Relaxed structures from a DFT study of Hf(HBr)N adsorbed on Hf/N-terminated HfN(100)

They can include metastable forms and reference structures, such as a clean host or a free molecule. Learned potentials proposed many of the starting structures, and made any amorphous part.

A slab (BrHHf41N41), relaxed in rev-vdW-DF2 with the first 40 atoms held:
84
Lattice="10.1277 0 0 0 10.1277 0 0 0 25" pbc="T T F"
N 0.01 0 6
Hf 5.074 0 6
N 3.048 1.013 6
Hf 8.112 1.013 6
Hf 1.023 2.026 6
N 6.087 2.026 6
Hf 4.061 3.038 6
N 9.125 3.038 6
N 2.035 4.051 6
Hf 7.099 4.051 6
Hf 0.01 5.064 6
N 5.074 5.064 6
Hf 3.048 6.077 6
N 8.112 6.077 6
N 1.023 7.089 6
Hf 6.087 7.089 6
N 4.061 8.102 6
Hf 9.125 8.102 6
Hf 2.035 9.115 6
N 7.099 9.115 6
Hf 0.01 0 8.265
N 5.074 0 8.265
Hf 3.048 1.013 8.265
N 8.112 1.013 8.265
N 1.023 2.026 8.265
Hf 6.087 2.026 8.265
N 4.061 3.038 8.265
Hf 9.125 3.038 8.265
Hf 2.035 4.051 8.265
N 7.099 4.051 8.265
N 0.01 5.064 8.265
Hf 5.074 5.064 8.265
N 3.048 6.077 8.265
Hf 8.112 6.077 8.265
Hf 1.023 7.089 8.265
N 6.087 7.089 8.265
Hf 4.061 8.102 8.265
N 9.125 8.102 8.265
N 2.035 9.115 8.265
Hf 7.099 9.115 8.265
Hf 8.11 1.014 10.513
Hf 1.035 2.051 10.513
Hf 4.043 3.072 10.521
Hf 7.088 4.061 10.524
Hf 0.047 5.066 10.521
Hf 6.069 7.079 10.519
Hf 9.14 8.094 10.521
Hf 2.038 9.094 10.519
N 7.103 9.11 10.547
Hf 5.068 10.12 10.527
N 0.014 0.01 10.557
N 3.047 1.017 10.556
N 6.077 2.03 10.559
N 9.125 3.043 10.561
N 2.034 4.047 10.582
N 5.069 5.064 10.573
Hf 3.039 6.061 10.623
N 8.121 6.078 10.562
N 1.025 7.083 10.573
N 4.055 8.089 10.572
Hf 0 0.015 12.699
Hf 3.053 1.002 12.697
Hf 6.09 2.007 12.705
Hf 9.099 3.036 12.702
Hf 8.115 6.085 12.704
Hf 7.112 9.12 12.7
N 8.116 1.015 12.85
N 1.009 2.005 12.809
N 4.076 3.008 12.761
Hf 5.143 5.06 12.802
N 10.105 5.055 12.764
N 3.049 6.075 12.844
Hf 0.982 7.146 12.802
N 6.117 7.105 12.803
Hf 4.099 8.164 12.757
N 2.024 9.149 12.8
N 5.08 0.017 12.868
N 7.111 4.051 12.857
N 9.118 8.109 12.86
Hf 2.004 3.992 13.027
N 2.177 4.333 14.999
Hf 3.015 6.015 14.976
Br 2.738 5.47 17.787
H 3.238 6.48 18.708

A slab (BrHHf41N41), relaxed in rev-vdW-DF2 with the first 40 atoms held:
84
Lattice="10.1277 0 0 0 10.1277 0 0 0 25" pbc="T T F"
N 0.01 0 6
Hf 5.074 0 6
N 3.048 1.013 6
Hf 8.112 1.013 6
Hf 1.023 2.026 6
N 6.087 2.026 6
Hf 4.061 3.038 6
N 9.125 3.038 6
N 2.035 4.051 6
Hf 7.099 4.051 6
Hf 0.01 5.064 6
N 5.074 5.064 6
Hf 3.048 6.077 6
N 8.112 6.077 6
N 1.023 7.089 6
Hf 6.087 7.089 6
N 4.061 8.102 6
Hf 9.125 8.102 6
Hf 2.035 9.115 6
N 7.099 9.115 6
Hf 0.01 0 8.265
N 5.074 0 8.265
Hf 3.048 1.013 8.265
N 8.112 1.013 8.265
N 1.023 2.026 8.265
Hf 6.087 2.026 8.265
N 4.061 3.038 8.265
Hf 9.125 3.038 8.265
Hf 2.035 4.051 8.265
N 7.099 4.051 8.265
N 0.01 5.064 8.265
Hf 5.074 5.064 8.265
N 3.048 6.077 8.265
Hf 8.112 6.077 8.265
Hf 1.023 7.089 8.265
N 6.087 7.089 8.265
Hf 4.061 8.102 8.265
N 9.125 8.102 8.265
N 2.035 9.115 8.265
Hf 7.099 9.115 8.265
Hf 5.066 0.006 10.525
Hf 8.147 1.033 10.52
Hf 4.039 3.033 10.52
Hf 7.126 4.037 10.512
Hf 0.011 5.024 10.521
Hf 3.039 6.06 10.523
Hf 6.088 7.092 10.511
N 4.056 8.098 10.549
Hf 9.136 8.115 10.526
Hf 2.026 9.136 10.52
N 0.01 0.006 10.572
N 3.035 1.019 10.576
Hf 1.008 2.034 10.621
N 6.092 2.026 10.56
N 9.121 3.039 10.576
N 2.029 4.048 10.571
N 5.085 5.06 10.56
N 8.116 6.077 10.562
N 1.024 7.081 10.562
N 7.103 9.124 10.558
Hf 6.078 2.02 12.702
Hf 5.087 5.074 12.699
Hf 8.11 6.102 12.703
Hf 1.032 7.088 12.704
Hf 4.068 8.088 12.704
Hf 7.079 9.111 12.704
Hf 3.123 0.966 12.776
N 8.083 0.997 12.759
N 1.03 2.02 12.837
N 4.096 3.054 12.798
Hf 2.092 4.101 12.803
N 7.078 4.064 12.807
N 0.001 5.096 12.76
N 6.091 7.084 12.848
N 2.048 9.085 12.802
Hf -0.001 10.053 12.803
N 3.056 6.085 12.862
N 9.125 8.088 12.858
N 5.096 10.119 12.866
Hf 9.073 3.067 13.064
Hf 1.013 2.032 14.949
N 9.445 2.881 15.002
Br 2.942 1.073 16.74
H 2.611 1.24 18.228

A slab (BrHHf41N41), relaxed in rev-vdW-DF2 with the first 40 atoms held:
84
Lattice="10.1277 0 0 0 10.1277 0 0 0 25" pbc="T T F"
N 0.01 0 6
Hf 5.074 0 6
N 3.048 1.013 6
Hf 8.112 1.013 6
Hf 1.023 2.026 6
N 6.087 2.026 6
Hf 4.061 3.038 6
N 9.125 3.038 6
N 2.035 4.051 6
Hf 7.099 4.051 6
Hf 0.01 5.064 6
N 5.074 5.064 6
Hf 3.048 6.077 6
N 8.112 6.077 6
N 1.023 7.089 6
Hf 6.087 7.089 6
N 4.061 8.102 6
Hf 9.125 8.102 6
Hf 2.035 9.115 6
N 7.099 9.115 6
Hf 0.01 0 8.265
N 5.074 0 8.265
Hf 3.048 1.013 8.265
N 8.112 1.013 8.265
N 1.023 2.026 8.265
Hf 6.087 2.026 8.265
N 4.061 3.038 8.265
Hf 9.125 3.038 8.265
Hf 2.035 4.051 8.265
N 7.099 4.051 8.265
N 0.01 5.064 8.265
Hf 5.074 5.064 8.265
N 3.048 6.077 8.265
Hf 8.112 6.077 8.265
Hf 1.023 7.089 8.265
N 6.087 7.089 8.265
Hf 4.061 8.102 8.265
N 9.125 8.102 8.265
N 2.035 9.115 8.265
Hf 7.099 9.115 8.265
Hf 5.095 0 10.512
Hf 1.003 2.014 10.501
N 6.081 2.008 10.536
Hf 4.085 3.036 10.523
N 5.064 5.066 10.533
Hf 10.122 5.06 10.522
Hf 3.06 6.073 10.516
N 8.125 6.077 10.541
Hf 6.106 7.076 10.535
Hf 9.111 8.113 10.528
Hf 2.017 9.118 10.509
N 3.043 1.005 10.557
Hf 8.102 1.014 10.592
N 9.134 3.031 10.562
N 2.042 4.048 10.551
Hf 7.1 4.034 10.566
N 1.024 7.091 10.561
N 4.059 8.1 10.556
N 7.098 9.114 10.582
N 0.004 10.124 10.591
Hf 3.022 1.012 12.694
N 8.104 0.961 12.744
Hf 2.067 4.061 12.694
Hf 5.05 5.106 12.706
Hf 8.112 6.101 12.709
Hf 1.028 7.07 12.706
Hf 4.048 8.102 12.7
N 1.059 2.045 12.764
Hf 5.975 2.014 12.769
Hf 9.241 3.055 12.778
N 3.051 6.081 12.845
N 9.14 8.082 12.804
N 2.037 9.111 12.849
Hf 7.08 9.056 12.814
Hf 0.044 10.111 12.805
N 5.024 10.122 12.766
N 4.042 3.039 12.863
N 0.023 5.065 12.858
N 6.069 7.093 12.869
N 7.084 4.092 13.102
N 7.425 3.154 14.182
Hf 7.89 1.265 14.8
Br 7.226 9.198 16.119
H 7.028 9.244 17.848

A slab (BrHHf41N41), relaxed in rev-vdW-DF2 with the first 40 atoms held:
84
Lattice="10.1277 0 0 0 10.1277 0 0 0 25" pbc="T T F"
N 0.01 0 6
Hf 5.074 0 6
N 3.048 1.013 6
Hf 8.112 1.013 6
Hf 1.023 2.026 6
N 6.087 2.026 6
Hf 4.061 3.038 6
N 9.125 3.038 6
N 2.035 4.051 6
Hf 7.099 4.051 6
Hf 0.01 5.064 6
N 5.074 5.064 6
Hf 3.048 6.077 6
N 8.112 6.077 6
N 1.023 7.089 6
Hf 6.087 7.089 6
N 4.061 8.102 6
Hf 9.125 8.102 6
Hf 2.035 9.115 6
N 7.099 9.115 6
Hf 0.01 0 8.265
N 5.074 0 8.265
Hf 3.048 1.013 8.265
N 8.112 1.013 8.265
N 1.023 2.026 8.265
Hf 6.087 2.026 8.265
N 4.061 3.038 8.265
Hf 9.125 3.038 8.265
Hf 2.035 4.051 8.265
N 7.099 4.051 8.265
N 0.01 5.064 8.265
Hf 5.074 5.064 8.265
N 3.048 6.077 8.265
Hf 8.112 6.077 8.265
Hf 1.023 7.089 8.265
N 6.087 7.089 8.265
Hf 4.061 8.102 8.265
N 9.125 8.102 8.265
N 2.035 9.115 8.265
Hf 7.099 9.115 8.265
Hf 5.048 0.013 10.513
Hf 8.136 1.013 10.526
Hf 4.027 3.018 10.52
Hf 7.106 4.044 10.526
Hf 0.019 5.047 10.517
Hf 3.04 6.066 10.523
N 8.116 6.079 10.543
Hf 6.086 7.088 10.511
Hf 9.134 8.12 10.523
Hf 2.031 9.152 10.522
N 0.017 0.002 10.563
N 3.051 1.011 10.582
Hf 1.037 2.009 10.62
N 6.082 2.024 10.561
N 9.138 3.032 10.572
N 2.033 4.044 10.584
N 5.071 5.055 10.561
N 1.022 7.097 10.559
N 4.057 8.102 10.56
N 7.088 9.117 10.558
Hf 6.102 2.03 12.701
Hf 5.09 5.066 12.706
Hf 8.109 6.091 12.697
Hf 1.013 7.085 12.703
Hf 4.062 8.075 12.701
Hf 7.087 9.103 12.702
N 8.082 1.008 12.808
N 4.085 3.055 12.763
Hf 9.07 3.095 12.755
Hf 2.032 4.123 12.797
N 10.122 5.095 12.798
N 6.084 7.092 12.847
N 2.05 9.078 12.759
N 5.094 10.114 12.808
Hf 10.081 10.063 12.801
N 1.018 2.011 12.855
N 7.083 4.058 12.863
N 3.047 6.084 12.857
N 9.116 8.088 12.862
Hf 3.107 0.984 13.043
N 2.758 1.192 14.996
Hf 1.007 1.871 14.979
Br 9.482 0.281 16.476
H 9.232 0.544 18.009
